{"formula": "sulvanite-type copper tantalum sulfide", "xc": "WC", "effective mass of electrons [m_0]": 1.24}
{"formula": "Ba2MgF6", "sg": "P-3m1", "xc": "BLYP+D3(BJ)", "effective mass of electrons [m_0]": 0.49}
{"formula": "trigonal GaAl2As3", "sg": "P3m1", "xc": "GGA-PBEsol", "effective mass of electrons [m_0]": 0.08}
{"formula": "cubic zirconia", "sg": "Fm-3m", "xc": "GGA-PBEsol", "effective mass of electrons [m_0]": 0.76}
{"formula": "Cd2TeSe", "sg": "Cm", "case": "-1.5% uniaxial strain along [010]", "xc": "r2SCAN+D3(BJ)", "effective mass of electrons [m_0]": 0.09}
{"formula": "monoclinic silica", "sg": "C2/c", "xc": "optB88-vdW", "effective mass of electrons [m_0]": 2.88, "experiment": "SiO2 (amorphous): electron mass = 0.5 m_e (film, tunnelling effective mass, thermally grown thin oxide, Fowler-Nordheim tunnelling)"}
{"formula": "HfSi2O6", "sg": "C2", "xc": "GGA-PBE", "effective mass of electrons [m_0]": 1.16}
{"formula": "GaAl4As5", "sg": "I-4", "xc": "GGA-PBE", "effective mass of electrons [m_0]": 0.09}
{"formula": "cubic zirconium(IV) nitride", "sg": "I-43d", "xc": "GGA-PBEsol", "effective mass of electrons [m_0]": 0.58}
{"formula": "Ba2AlTaO6", "sg": "P4/mmm", "xc": "MS2", "remark": "doubtful", "effective mass of electrons [m_0]": 0.42}
{"formula": "rhombohedral SnSi6C7", "sg": "R3m", "case": "biaxial ε_∥ = +1%, (0001) plane", "xc": "GGA-PBEsol", "effective mass of electrons [m_0]": 0.39}
{"formula": "tetragonal Hf3ZrO8", "sg": "P-4m2", "xc": "GGA-PBEsol", "effective mass of electrons [m_0]": 0.99}